Computed values

PBEsol predicts that ordered ZrSi1.5Ge0.5 (Amm2, no. 38) (fixed W2Si3Ge cell) has a density of states N(E) averaged over approximately EF ± 0.2 eV of 0.522 states/eV per atom.
PBEsol gives Cu5SnGe (P4/mmm) a density of states N(E) averaged over approximately EF ± 0.2 eV of 0.297 states/eV per atom.
rVV10 predicts that Co3AuAl4 (P3m1) has a density of states N(E) averaged over approximately EF ± 0.2 eV of 0.822 states/eV per atom, a degree of spin polarisation around EF of -36.28 %, a Hill shear modulus of 36.68 GPa, an E_Hill of 99.92 GPa, an elastic constant C11 of 170.8 GPa and an elastic constant C12 of 112.7 GPa.
MS0 gives Sr2NiCuP2 (P-6m2) a density of states N(E) averaged over approximately EF ± 0.2 eV of 0.308 states/eV per atom.
r2SCAN predicts that Sc3O (P6322, no. 182) (+1.5% (0001) biaxial strain) has a density of states N(E) averaged over approximately EF ± 0.2 eV of 1.246 states/eV per atom, an energy difference ΔE with respect to the unstrained lattice of 4.530 meV atom⁻¹ and a mean in-plane normal stress in the tension-positive convention of 2.730 GPa.
PBEsol predicts that Ca2Pd2Zn (Immm, no. 71) (+3.6% shear deformation between [010] and [100]) has a density of states N(E) averaged over approximately EF ± 0.2 eV of 0.410 states/eV per atom, an energy difference ΔE with respect to the unstrained lattice of 3.078 meV atom⁻¹ and a tangential stress of 1.414 GPa.
r2SCAN predicts that Ag3AlS4 (I-42m, no. 121) (fixed Cu3AlS4 cell) has a density of states N(E) averaged over approximately EF ± 0.2 eV of 0.578 states/eV per atom.
r2SCAN predicts that NpAsS (P4/nmm, no. 129) (+1% (001) biaxial strain) has a density of states N(E) averaged over approximately EF ± 0.2 eV of 0.541 states/eV per atom, a degree of spin polarisation around EF of 72.01 %, a max. atomic spin moment ms of 3.570 μB, an energy difference ΔE with respect to the unstrained lattice of 2.910 meV atom⁻¹ and a mean in-plane normal stress in the tension-positive convention of 2.062 GPa.
r2SCAN gives CrB-type NbB (+1% (010) biaxial strain) a density of states N(E) averaged over approximately EF ± 0.2 eV of 0.228 states/eV per atom, a Fermi-surface average of vF of 5.978 10⁵ m/s, an energy difference ΔE with respect to the unstrained lattice of 4.313 meV atom⁻¹ and a mean in-plane normal stress in the tension-positive convention of 6.102 GPa.
AM05 gives Ta2MnIn (P4/mmm, no. 123) a density of states N(E) averaged over approximately EF ± 0.2 eV of 0.694 states/eV per atom, an elastic constant C11 of 371.3 GPa, an elastic constant C12 of 87.58 GPa, an elastic constant C13 of 103.3 GPa, an elastic constant C33 of 260.8 GPa and a Hill-averaged Poisson ratio of 0.316.
PBEsol predicts that GePb3 (Pmmn, no. 59) has a density of states N(E) averaged over approximately EF ± 0.2 eV of 0.241 states/eV per atom.
PBEsol gives Ti3Mo5 (Imm2, no. 44) a density of states N(E) averaged over approximately EF ± 0.2 eV of 1.110 states/eV per atom.
MS-B86bl gives CdHf2Mo (P4/mmm) a density of states N(E) averaged over approximately EF ± 0.2 eV of 0.727 states/eV per atom and a Fermi-surface average of vF of 3.820 10⁵ m/s.
PBEsol predicts that Zr4PbCdC2 (P-6m2, no. 187) has a density of states N(E) averaged over approximately EF ± 0.2 eV of 0.503 states/eV per atom.
LDA (VWN) gives Co2Ni7 (P-31m, no. 162) a density of states N(E) averaged over approximately EF ± 0.2 eV of 1.274 states/eV per atom, a degree of spin polarisation around EF of -74.29 % and a max. atomic spin moment ms of 1.659 μB.
r2SCAN gives Mg2Ni3Si (R-3m, no. 166) a density of states N(E) averaged over approximately EF ± 0.2 eV of 0.374 states/eV per atom.
vdW-DF3-opt2 gives FeAlSi2 (Cmcm) a density of states N(E) averaged over approximately EF ± 0.2 eV of 0.363 states/eV per atom.
HSE06 predicts that GePtS2Te2 (P-3m1, no. 164) has a density of states N(E) averaged over approximately EF ± 0.2 eV of 0.414 states/eV per atom.
N12-SX gives Sb2AlP2As (I4/mmm, no. 139) (remark: doubtful) a density of states N(E) averaged over approximately EF ± 0.2 eV of 0.187 states/eV per atom.
WC predicts that hcp Al (P63/mmc) has a density of states N(E) averaged over approximately EF ± 0.2 eV of 0.427 states/eV per atom and a Fermi-surface average of vF of 14.68 10⁵ m/s.
LDA predicts that ordered Al0.5Ga0.5Te (P4/nmm, no. 129) (remark: doubtful: the k-mesh, or the interpolation on it, may be too coarse) has a density of states N(E) averaged over approximately EF ± 0.2 eV of 0.434 states/eV per atom.
r2SCAN gives LaFeSi (P4/nmm, no. 129) a density of states N(E) averaged over approximately EF ± 0.2 eV of 0.914 states/eV per atom.
HSE06 gives Sc2CoRh3Sn2 (Fmmm, no. 69) a density of states N(E) averaged over approximately EF ± 0.2 eV of 0.401 states/eV per atom.
PBEsol predicts that PdCuIn2 (P-6m2, no. 187) has a density of states N(E) averaged over approximately EF ± 0.2 eV of 0.448 states/eV per atom.